| formula | case | functional | remark | result |
|---|---|---|---|---|
| Pt_Al defect in the topmost plane of the Al-terminated (100) surface of RuAl | - | r2SCAN+rVV10 on rescaled rev-vdW-DF2 geometries | the same calculation in rev-vdW-DF2 missed its lab check on pure metals | formation energy of substitutional Pt on the Al site (referenced to the elemental solids) 1.50 eV; energy change on moving the impurity to this site from an equivalent site 5.8 Å below the surface -0.51 eV |
| Ga substituting for one Ru atom in the first layer of the Ru(0001) surface | - | rev-vdW-DF2 | this method missed its lab check on pure metals | formation energy of substitutional Ga at the Ru site relative to GaH₃(g) − 3/2 H₂(g) and Ru(s) -3.02 eV; energy change on moving the impurity to this site from an equivalent site 4.2 Å below the surface -1.54 eV |
| Al substituting for one Mo atom at a depth of 4.1 Å in Si-terminated Mo₃Si(110) | - | BEEF-vdW on rescaled rev-vdW-DF2 geometries | the same calculation in rev-vdW-DF2 missed its lab check on pure metals | formation energy of substitutional Al on the Mo site (referenced to the elemental solids) 0.72 eV |
| substitutional B at the Ti site 3.8 Å below the Si/Ti-terminated Ti₅Si₃(0001) surface | off-site relaxation of B | RPBE on rescaled rev-vdW-DF2 geometries | the same calculation in rev-vdW-DF2 missed its lab check on pure metals | formation energy of substitutional B at the Ti site relative to BH₃(g) − 3/2 H₂(g) and Ti(s) 2.16 eV |
| Si-for-W substitution in amorphous W₂C | averaged over the different sites | PBEsol on r2SCAN geometries | not checked against measurements; a learned potential made the glass | formation energy of the substitutional atom, bulk Si and W references 0.46 eV |
| Cl in place of one Nb atom 4.1 Å below the Si-terminated NbSi2(10-12) surface | Cl relaxes off the site | r2SCAN+rVV10 on rescaled rev-vdW-DF2 geometries | the same calculation in rev-vdW-DF2 missed its lab check on pure metals | incorporation energy of Cl in place of Nb (Cl supplied by gaseous HCl minus ½ H₂, displaced atom going to crystalline Nb) 6.06 eV |
| substitutional Mo at the Ni site 5.0 Å below the Ni/Si-terminated NiSi(010) surface | indexed with b < a < c | RPBE on rescaled rev-vdW-DF2 geometries | the same calculation in rev-vdW-DF2 missed its lab check on pure metals | substitution energy of Mo for Ni relative to solid Mo and ferromagnetic bulk Ni 1.55 eV |
| substitutional Sb on one Si site 4.4 Å below the Si-terminated C54-TiSi₂(111) surface | c > b > a cell setting | BEEF-vdW on rescaled rev-vdW-DF2 geometries | the same calculation in rev-vdW-DF2 missed its lab check on pure metals; the clean surface is partly reconstructed | formation energy of substitutional Sb at the Si site relative to SbH₃(g) − 3/2 H₂(g) and Si(s) -0.01 eV |
| Sb in place of one Ir atom in the top plane of the Ir(111) surface | Sb relaxes off the site | BEEF-vdW on rescaled rev-vdW-DF2 geometries | the same calculation in rev-vdW-DF2 missed its lab check on pure metals | formation energy of substitutional Sb at the Ir site relative to SbH₃(g) − 3/2 H₂(g) and Ir(s) -2.38 eV; energy change on moving the impurity to this site from an equivalent site 4.4 Å below the surface -2.22 eV |
| Ru on Ta's site in amorphous Ta75Si25 | mean over sites | DFT (r2SCAN) | not checked against measurements; a learned potential made the glass | formation energy of the substitutional atom, bulk Ru and Ta references -0.75 eV |
| As substituting for one Ni atom at a depth of 0.7 Å in Si-terminated NiSi₂(111) | off-site relaxation of As | BEEF-vdW on rescaled rev-vdW-DF2 geometries | the same calculation in rev-vdW-DF2 missed its lab check on pure metals | substitutional formation energy E_f (μ_As from gaseous AsH₃ minus 3/2 H₂, μ_Ni from ferromagnetic solid Ni) 0.43 eV; energy change on moving the impurity to this site from an equivalent site 3.8 Å below the surface -2.96 eV |
| Sn in place of one Mo atom 0.7 Å below the Mo(111) surface | - | RPBE on rescaled rev-vdW-DF2 geometries | the same calculation in rev-vdW-DF2 missed its lab check on pure metals | formation energy of substitutional Sn on the Mo site (relative to bulk solid α-Sn and Mo) -0.43 eV; energy change on moving the impurity to this site from an equivalent site 5.2 Å below the surface -1.62 eV |
| substitutional F at the Co site 2.1 Å below the Al/Co-terminated CoAl(110) surface | off-site relaxation of F | r2SCAN+rVV10 on rescaled rev-vdW-DF2 geometries | the same calculation in rev-vdW-DF2 missed its lab check on pure metals; the slab may have a lower magnetic state; metastable, as the impurity lies over 1 eV lower away from the site | substitution energy with F referenced to HF(g) − ½ H₂(g) and Co to ferromagnetic bulk Co 2.02 eV; energy change on moving the impurity to this site from an equivalent site 4.1 Å below the surface -0.58 eV |
| O in place of one N atom in the top plane of the N-terminated ε-TaN(10-11) surface | - | r2SCAN+rVV10 on rescaled rev-vdW-DF2 geometries | the same calculation in rev-vdW-DF2 missed its lab check on pure metals | substitution energy (O taken from gaseous H2O minus H2, N returned to gaseous NH3 minus 3/2 H2) -0.94 eV; energy change on moving the impurity to this site from an equivalent site 4.8 Å below the surface -1.36 eV |
| Cu-substituted IrSi(011) (Si-terminated, one Si → Cu, site depth 4.5 Å) | indexed with b < a < c | RPBE on rescaled rev-vdW-DF2 geometries | the same calculation in rev-vdW-DF2 missed its lab check on pure metals | formation energy of substitutional Cu on the Si site (referenced to the elemental solids) 2.56 eV |
| Ga in place of one Mo atom 1.2 Å below the Si-terminated hexagonal MoSi2(10-11) surface | Ga relaxes off the site | rev-vdW-DF2 | this method missed its lab check on pure metals | formation energy of substitutional Ga at the Mo site relative to GaH₃(g) − 3/2 H₂(g) and Mo(s) 0.02 eV; energy change on moving the impurity to this site from an equivalent site 4.6 Å below the surface -2.33 eV |
| Al-for-Ti substitution in amorphous TiSi | averaged over the different sites | PBEsol on r2SCAN geometries | not checked against measurements; a learned potential made the glass | formation energy of the substitutional atom, bulk Al and Ti references 1.11 eV |
| Ti in place of one Al atom 2.7 Å below the Al-terminated γ-TiAl(110) surface | indices of the four-atom cell | RPBE on rescaled rev-vdW-DF2 geometries | the same calculation in rev-vdW-DF2 missed its lab check on pure metals | formation energy of substitutional Ti on the Al site (referenced to the elemental solids) 0.95 eV; energy change on moving the impurity to this site from an equivalent site 5.5 Å below the surface 0.04 eV |
| P substituting for one Pd atom at a depth of 3.9 Å in Pd(100) | - | r2SCAN+rVV10 on rescaled rev-vdW-DF2 geometries | the same calculation in rev-vdW-DF2 missed its lab check on pure metals | formation energy of substitutional P at the Pd site relative to PH₃(g) − 3/2 H₂(g) and Pd(s) -1.21 eV |
| Ge in place of one Rh atom 0.8 Å below the Si-terminated MnP-type RhSi(011) surface | axes b < a < c, Ge relaxes off the site | BEEF-vdW on rescaled rev-vdW-DF2 geometries | the same calculation in rev-vdW-DF2 missed its lab check on pure metals; metastable, as the impurity lies lower away from the site | formation energy of substitutional Ge on the Rh site (referenced to the elemental solids) 1.89 eV |
| substitutional In at a lattice site 4.5 Å below the stepped Rh(211) surface | - | rev-vdW-DF2 | this method missed its lab check on pure metals | formation energy of substitutional In at the Rh site relative to InH₃(g) − 3/2 H₂(g) and Rh(s) -2.14 eV |
| Al in place of one Ti atom 4.2 Å below the TiN(100) surface | - | rev-vdW-DF2 | this method missed its lab check on pure metals | formation energy of substitutional Al on the Ti site (referenced to the elemental solids) 1.64 eV |
| Br substituting for one Cu atom at a depth of 3.7 Å in Cu(110) | - | RPBE on rescaled rev-vdW-DF2 geometries | the same calculation in rev-vdW-DF2 missed its lab check on pure metals | incorporation energy of Br in place of Cu (Br supplied by gaseous HBr minus ½ H₂, displaced atom going to crystalline Cu) 2.64 eV |
| B substituting for one W atom at a depth of 4.6 Å in W(100) | off-site relaxation of B | r2SCAN+rVV10 on rescaled rev-vdW-DF2 geometries | the same calculation in rev-vdW-DF2 missed its lab check on pure metals | formation energy of substitutional B at the W site relative to BH₃(g) − 3/2 H₂(g) and W(s) 2.23 eV |
| Sn-substituted TaSi₂(101̄2) (Si-terminated, one Si → Sn, site depth 0.4 Å) | - | r2SCAN+rVV10 on rescaled rev-vdW-DF2 geometries | the same calculation in rev-vdW-DF2 missed its lab check on pure metals | formation energy of substitutional Sn on the Si site (relative to bulk solid α-Sn and Si) -0.20 eV; energy change on moving the impurity to this site from an equivalent site 4.2 Å below the surface -1.94 eV |
| one Ta atom filling a single W vacancy 1.2 Å beneath the Si-terminated (112) facet of tetragonal-phase WSi₂ | - | r2SCAN+rVV10 on rescaled rev-vdW-DF2 geometries | the same calculation in rev-vdW-DF2 missed its lab check on pure metals | formation energy of substitutional Ta on the W site (referenced to the elemental solids) -0.29 eV; energy change on moving the impurity to this site from an equivalent site 5.1 Å below the surface -0.25 eV |
| substitutional As at the Rh site 2.3 Å below the Al/Rh-terminated RhAl(110) surface | - | RPBE on rescaled rev-vdW-DF2 geometries | the same calculation in rev-vdW-DF2 missed its lab check on pure metals; metastable, as a structure with a displaced host atom lies lower | formation energy of substitutional As at the Rh site relative to AsH₃(g) − 3/2 H₂(g) and Rh(s) 2.71 eV; energy change on moving the impurity to this site from an equivalent site 4.3 Å below the surface -0.72 eV |
| Br in place of one Co atom in the top plane of the Co/Si-terminated CoSi2(110) surface | Br relaxes off the site | RPBE on rescaled rev-vdW-DF2 geometries | the same calculation in rev-vdW-DF2 missed its lab check on pure metals | substitution energy with Br referenced to HBr(g) − ½ H₂(g) and Co to ferromagnetic bulk Co 0.53 eV; energy change on moving the impurity to this site from an equivalent site 3.8 Å below the surface -4.04 eV |
| Si in place of one Nb atom 2.2 Å below the Nb(110) surface | - | rev-vdW-DF2 | this method missed its lab check on pure metals | formation energy of substitutional Si on the Nb site (referenced to the elemental solids) -0.75 eV; energy change on moving the impurity to this site from an equivalent site 4.6 Å below the surface 0.36 eV |
| S substituting for one Pt atom at a depth of 4.0 Å in Si-terminated PtSi(011) | indexed with b < a < c | r2SCAN+rVV10 on rescaled rev-vdW-DF2 geometries | the same calculation in rev-vdW-DF2 missed its lab check on pure metals | substitution energy of S for Pt (S referenced to gas-phase H₂S minus H₂, Pt to solid Pt) 3.25 eV |
| substitutional B at the Si site 4.4 Å below the Co/Si-terminated CoSi(100) surface | - | rev-vdW-DF2 | this method missed its lab check on pure metals; the clean slab may be magnetic | formation energy of substitutional B at the Si site relative to BH₃(g) − 3/2 H₂(g) and Si(s) 0.39 eV |
| N substituting for one Al atom at a depth of 4.7 Å in Al(111) | off-site relaxation of N | rev-vdW-DF2 | this method missed its lab check on pure metals | formation energy of substitutional N at the Al site relative to NH₃(g) − 3/2 H₂(g) and Al(s) 0.80 eV |